DFT results

Crystal	Space group	System	Functional	Remark	Result	measured
monoclinic In3NAsSb	Cm	neutral indium-site vacancy (VIn) (site 1 of 3), 36-site supercell	r2SCAN meta-GGA	-	average DOS within approximately ±0.4 eV of the Fermi level 0.141 states/eV per atom	-
B2 RuAl	Pm-3m	In substituting for Ru, 1 in 16	DFT (PBEsol)	-	ΔE_sub 1.02 eV	-
trigonal VSn3S4Te4	P3m1	arsenic at the sulfur position (As_S) (site 4 of 4), on 1 of 12 sublattice sites	rVV10	doubtful: the cells may differ in a second way, such as a distortion that only some of them made, so their differences needn't come from the stated change	ΔE_sub 1.41 eV	-
(1 0 0) monoclinic ordered Hf0.2Ti0.8C surface	C2/m	8.9 Å thick film	HISS	-	computed bandgap 0.00 eV	-
MgLa2Y	I-4m2	-	SevenNet-l3i5 (machine-learned potential)	-	volume per atom 32.4 Å^3/atom	-
monoclinic Li8TeSe3O16	P2	neutral lithium-site vacancy (VLi) (site 3 of 5), 28-site supercell	HSE06 hybrid DFT	-	total magnetization of the cell 1 μ_B	-
Ti5Ru4Al	P4/mmm	(101) surface, 12.0 Å film	HISS	-	E_vac − EF 3.62 eV	-
monoclinic Ag6Al	C2/m	-	DFT (PBEsol)	-	average DOS within approximately ±0.4 eV of the Fermi level 0.272 states/eV per atom	-
monoclinic Pd4Au3In2	C2/m	-	HSE06 hybrid DFT	-	average DOS within approximately ±0.4 eV of the Fermi level 0.263 states/eV per atom	-
rhombohedral BaLaNO	R3m	-	MACE-MPA-0 (machine-learned potential)	-	lowest optical phonon frequency at Γ (imaginary shown as negative) 54.02 cm-1	-
orthorhombic MnFe5Co6	Immm	-	HSEsol	-	average DOS within approximately ±0.4 eV of the Fermi level 0.124 states/eV per atom; spin polarization ratio near the Fermi energy 85.99 %; largest local spin magnetic moment μ_spin 3.646 μ_B	-
monoclinic CaLa3Ti4O12	Pm	sulfur at the oxygen position (SO) (site 7 of 8), on 1 of 24 sublattice sites	vdW-DF3-opt1	-	average DOS within approximately ±0.4 eV of the Fermi level 0.393 states/eV per atom	-
monoclinic GaSiGe2C3N	Pm	-	HSE06 hybrid DFT	-	volume per atom 11.3 Å^3/atom	-
hexagonal YPtAs	P63/mmc	calcium at the yttrium position (CaY) (site 2 of 2), dopant: Ca, 6.25%	DFT (PBEsol)	-	average DOS within approximately ±0.4 eV of the Fermi level 0.272 states/eV per atom	-
tistarite (Ti2O3)	-	-	MACE-MPA-0 (machine-learned potential)	-	ΔEf -3.03 eV per atom	formation enthalpy = -1518 kJ/mol (298 K)
SrCa2O3	P-3m1	-	TPSS	-	computed Eg^dir 3.804 eV	-
(1 0 0) tetragonal CaPtZnAl2 surface	I4mm	6.2 Å thick film	HSE06 hybrid DFT	-	computed bandgap 0.00 eV	-
(11-20) hexagonal HfTaB4 surface	P6/mmm	4.7 Å thick film	HSE06 hybrid DFT	-	E_vac − EF 4.80 eV	-
monoclinic KTlS	P21/m	-	DFT (PBEsol)	without LO-TO splitting	highest Γ-point phonon frequency 207 cm-1	-
orthorhombic ordered Ge0.5Si0.5O2	Pmmm	-	r2SCAN meta-GGA	-	CBM effective mass 0.37 m0	-
Pb3CdTe4	R-3m	(11-20) surface, 4.5 Å film	DFT (PBEsol)	-	CBM depth below vacuum 3.80 eV	-
tetragonal Pd7CuP2	I4/mmm	-	r2SCAN meta-GGA	-	ΔEf -0.38 eV per atom	-
(1 1 0) tetragonal Co2PtNi2 surface	I4/mmm	3.6 Å thick film	r2SCAN meta-GGA	-	nearest-neighbor distance averaged over all atoms 2.371 Å; distance between the top and bottom atomic planes of the slab 1.959 Å; shortest interatomic distance 2.331 Å	-
hexagonal HfCu2Al	P63/mmc	silicon at the aluminum position (SiAl), on 1 of 8 sublattice sites	PET-MAD-S 1.6 (machine-learned potential)	-	ΔE_sub 0.07 eV	-